{"compound": "Cu₂In₂STe₃", "space_group": "C2", "method": "PBEsol", "bulk elastic modulus [GPa]": 56}
{"compound": "InTaF₆ (indium tantalum fluoride)", "space_group": "Fm3̄m", "method": "PBEsol", "bulk elastic modulus [GPa]": 16}
{"compound": "Be2PbSiP4", "space_group": "I-4", "method": "PET-OMat-S (machine-learned potential)", "bulk elastic modulus [GPa]": 75}
{"compound": "NaLaYAg", "space_group": "P4mm", "method": "PET-OMat-S (machine-learned potential)", "bulk elastic modulus [GPa]": 20}
{"compound": "intermetallic TiAuAl", "space_group": "P6̄2m", "method": "PBEsol", "bulk elastic modulus [GPa]": 142}
{"compound": "GaIBr", "space_group": "C2/m", "method": "LDA", "bulk elastic modulus [GPa]": 15}
{"compound": "Ga₂Al₂BiSb₃ (gallium aluminum bismuth antimonide)", "space_group": "C2", "method": "PBEsol", "bulk elastic modulus [GPa]": 50}
{"compound": "Mg2Pd2Al", "space_group": "Immm", "method": "HSE06", "bulk elastic modulus [GPa]": 87}
{"compound": "Ba₃ZrAl₂O₉ (barium zirconium aluminum oxide)", "space_group": "P3̄m1", "method": "MACE-MPA-0 (machine-learned potential)", "bulk elastic modulus [GPa]": 132}
{"compound": "CSc₂Sn₂Y₂", "space_group": "I4/mmm", "method": "PBEsol", "bulk elastic modulus [GPa]": 82}
{"compound": "AlHKP", "space_group": "P6₃mc", "method": "PBEsol", "bulk elastic modulus [GPa]": 41}
{"compound": "intermetallic Sr₂Pb", "space_group": "Fm3̄m", "method": "LDA", "bulk elastic modulus [GPa]": 28}
{"compound": "intermetallic NbRuCuAl", "space_group": "F4̄3m", "method": "SevenNet-l3i5 (machine-learned potential)", "bulk elastic modulus [GPa]": 223}
{"compound": "MnCr₂Se₄ (manganese chromium selenide)", "space_group": "P1̄", "method": "PET-OMat-S (machine-learned potential)", "remark": "doubtful", "bulk elastic modulus [GPa]": 54}
{"compound": "Y2ScInN4", "space_group": "P4mm", "method": "PBEsol", "bulk elastic modulus [GPa]": 176}
{"compound": "CaAgGaTe₃ (calcium silver gallium telluride)", "space_group": "Cm", "method": "PET-MAD-S 1.6 (machine-learned potential)", "remark": "doubtful: the cell is unstable against strain in DFT", "bulk elastic modulus [GPa]": 36}
{"compound": "In4NP2As", "space_group": "P3m1", "method": "HSE06", "bulk elastic modulus [GPa]": 73}
{"compound": "AgAsGa₂Se₂", "space_group": "I4̄m2", "method": "LDA", "bulk elastic modulus [GPa]": 68}
{"compound": "intermetallic RuCu", "space_group": "P4mm", "method": "PBEsol", "bulk elastic modulus [GPa]": 230}
{"compound": "intermetallic MgSc₂In", "space_group": "P4/mmm", "method": "PET-OMat-S (machine-learned potential)", "bulk elastic modulus [GPa]": 59}
{"compound": "IrAlS (iridium aluminum sulfide)", "space_group": "Pmn2₁", "method": "PBEsol", "bulk elastic modulus [GPa]": 153}
{"compound": "ZrPd2P2", "space_group": "P-3m1", "method": "PET-OMat-S (machine-learned potential)", "bulk elastic modulus [GPa]": 142}
{"compound": "Ag₃Tl₂BiO₆ (silver thallium bismuth oxide)", "space_group": "C2/m", "method": "HSE06", "bulk elastic modulus [GPa]": 103}
{"compound": "intermetallic AlCdPt₂In₂", "space_group": "P4̄m2", "method": "PET-OMAD-S (machine-learned potential)", "bulk elastic modulus [GPa]": 105}